Calculated properties

GGA-PBEsol predicts that SrZn2Cl6 [C2/m, monoclinic] has a ΔHf of -1.59 eV/atom.